Compound & Symmetry & Functional & Remark & Maximum magnetic moment on an individual atom [μB] & Magnetization [T] & min(E$_{non}$-FM) − E$_{FM}$ [meV per magnetic atom] \\
\hline
CuP$_{2}$O$_{6}$ & C2/c & DFT (r2SCAN) & the magnetic order is undecided & 0.75 & 0.11 & 0.0 \\